DFT results

Compound & System & Method & ²⁵Mg nuclear quadrupole coupling constant [MHz] & net spin within the atom's Voronoi cell [electrons] \\
\hline
magnesia (MgO) & Al-Ti pair (Al_Mg–Ti_Mg), charge +1, spin 1, about C2v symmetry, nucleus: Mg with 6 O at 2.09 to 2.30 Å, 2.98 Å from the atom with the most spin, mean of 2 alike & r2SCAN on HSE06 geometries & 6.04 & 0.011 \\